Sr6SeS5 (C2/m); r2SCAN+rVV10; specific heat at constant volume at 298 K 0.371 J/(g K)
PtCu2Y2Ba3O10 (C2/m); r²SCAN; specific heat at constant volume at 298 K 0.347 J/(g K)
Sr3CaMn2O5S2 (I-4m2); r²SCAN; specific heat at constant volume at 298 K 0.496 J/(g K)
Y3ONS2 (C2/m); r²SCAN; specific heat at constant volume at 298 K 0.412 J/(g K)
magnesium mercury zinc selenide MgHgZn2Se4 (I-42m); r2SCAN+rVV10; specific heat at constant volume at 298 K 0.281 J/(g K)
sodium lithium lead oxide Na3LiPb2O6 (C2/m); r²SCAN; specific heat at constant volume at 298 K 0.431 J/(g K)
lithium orthoniobate (I-43m); r²SCAN; specific heat at constant volume at 298 K 0.842 J/(g K)
K6Si2O7 (P2_1/c); r²SCAN; specific heat at constant volume at 298 K 0.732 J/(g K)
Al(OH)2Br·2H2O (C2/c); r2SCAN+rVV10; specific heat at constant volume at 298 K 0.918 J/(g K)
Ca3MgFe2C6O18 (P-1); r2SCAN+U; specific heat at constant volume at 298 K 0.760 J/(g K)
KCoPO4·H2O (Pc); r2SCAN+U; specific heat at constant volume at 298 K 0.745 J/(g K)
gallium vanadium oxide Ga3VO7 (R3m); r²SCAN; specific heat at constant volume at 298 K 0.539 J/(g K)
MoSBr (F-43m); r²SCAN; specific heat at constant volume at 298 K 0.318 J/(g K)
B1 silver chloride; r²SCAN; specific heat at constant volume at 298 K 0.340 J/(g K)
AgKP2O6 (P2_1/c); r²SCAN; specific heat at constant volume at 298 K 0.561 J/(g K)
BaAu2S4O16 (C2/m); r²SCAN; specific heat at constant volume at 298 K 0.406 J/(g K)
potassium metaarsenate (P2_12_12_1); r²SCAN; specific heat at constant volume at 298 K 0.591 J/(g K)
copper zinc vanadium oxide CuZnV2O7 (C2); r²SCAN; specific heat at constant volume at 298 K 0.593 J/(g K)
LaRhB2O6 (R-3); r²SCAN; specific heat at constant volume at 298 K 0.441 J/(g K)
half-Heusler TiFeTe; r²SCAN; specific heat at constant volume at 298 K 0.293 J/(g K)
Tl(NH3)2Cl (C2/c); r2SCAN+rVV10; specific heat at constant volume at 298 K 0.495 J/(g K)
copper zinc cobalt fluoride CuZnCoF6 (C2/c); r2SCAN+U; specific heat at constant volume at 298 K 0.639 J/(g K)
SrMg2(AsO4)2 (P-1); r²SCAN; specific heat at constant volume at 298 K 0.569 J/(g K)
rubidium lithium chromium iodide Rb2LiCrI6 (C2/m); r2SCAN+U+rVV10; specific heat at constant volume at 298 K 0.245 J/(g K)
GaF3 (R-3c); r²SCAN; specific heat at constant volume at 298 K 0.637 J/(g K)
Ga2CaSb2O7 (R32); r²SCAN; specific heat at constant volume at 298 K 0.435 J/(g K)
calcium copper platinum oxide Ca7CuPt2O12 (C2); r²SCAN; specific heat at constant volume at 298 K 0.478 J/(g K)
barium palladium aluminum oxide Ba3PdAl10O20 (C2/m); r²SCAN; specific heat at constant volume at 298 K 0.524 J/(g K)
ZnSr3ON2 (P4/mmm); r²SCAN; specific heat at constant volume at 298 K 0.409 J/(g K)
rubidium hexafluorotitanate (P6_3mc); r²SCAN; specific heat at constant volume at 298 K 0.581 J/(g K)
ZnBa2Si2O7 (C2/c); r²SCAN; specific heat at constant volume at 298 K 0.425 J/(g K)
iron gold fluoride FeAuF6 (R-3); r2SCAN+U; specific heat at constant volume at 298 K 0.463 J/(g K)